Simulation summary

- I-42m Zr3GeO8(101) on F-43m ScPdSb(110): r2SCAN+rVV10 interfacial dipole shift -0.85 eV
- PdS2 on GaSe: r2SCAN+rVV10 dipole-induced potential step at the interface 0.057 eV